{"formula": "VRu4Ge3", "sg": "I4/mmm", "xc": "PBEsol+DMFT", "maximum PM-phase persistent d-shell moment [μ_B]": 0.855, "highest instantaneous on-site magnetic moment of the d electrons [μ_B]": 1.900}
{"formula": "Ga2Ni8Sb", "sg": "#12", "case": "(001) slab, 5.5 Å thick film", "xc": "HSEsol", "electron work function [eV]": 4.6}
{"formula": "NpO2F2", "sg": "#166", "case": "2D sheet, 2 layers thick", "xc": "HISS", "directionally averaged hole effective mass (harmonic mean) [m0]": 4.479, "highest spin magnetic moment among all atomic sites [μ_B]": 0.822}
{"formula": "RhIrMnHf", "sg": "#216", "case": "(110) slab, 6.6 Å thick film", "xc": "DFT-HSE06", "remark": "doubtful: it includes the strain energy of another functional's geometry", "surface energy σ [J/m²]": 2.2}
{"formula": "Ru2TaGe", "sg": "#139", "case": "(100) slab, 8.3 Å thick film", "xc": "r2SCAN+SOC", "electronic DOS in a window of about ±0.2 eV centered on the Fermi energy [states/eV per atom]": 0.793}
{"formula": "Cu2AgNi", "sg": "#123", "case": "neutral Cu vacancy, supercell of 32 atoms", "xc": "DFT-PBEsol", "electronic DOS in a window of about ±0.4 eV centered on the Fermi energy [states/eV per atom]": 0.800}
{"formula": "Ti2CrZn", "sg": "P4/mmm", "xc": "DFT-r2SCAN", "calculated electronic band gap [eV]": 0.0}
{"formula": "ZrYB4", "sg": "#191", "case": "(11-20) slab, 8.0 Å thick film", "xc": "HSEsol", "electron work function [eV]": 3.4}
{"formula": "Mg2CaAsSb", "sg": "#156", "case": "(11-20) slab, 9.0 Å thick film", "xc": "DFT-r2SCAN", "surface energy σ [J/m²]": 0.8}
{"formula": "NaCu3ZrTeSeS2", "sg": "Cm", "xc": "WC", "remark": "doubtful: it includes the strain energy of another functional's geometry", "enthalpy of mixing ΔH_mix from the Cmm2 end members NaCu3ZrSe2S2 and NaCu3ZrTe2S2 [meV atom⁻¹]": -10.20}
{"formula": "ordered FeSbSe0.5S0.5", "sg": "#2", "xc": "WC", "remark": "doubtful: it includes the strain energy of another functional's geometry", "ΔH_f [eV/atom]": -0.4}
{"formula": "TaIrCoAl", "sg": "R3m", "case": "neutral Co-on-Ir antisite, 32-atom cell, from the pure elements", "xc": "DFT-r2SCAN", "remark": "doubtful: it includes the strain energy of another functional's geometry", "energy of formation [eV]": 1.2}